1. Cs4AsP5 [Cm]: PBEsol+D3(BJ) hole mass (harmonic mean over directions) 0.597 m_e
2. Ga2SeS [R3m], nanosheet, 4 layers thick: LDA hole mass (harmonic mean over directions) 3.789 m_e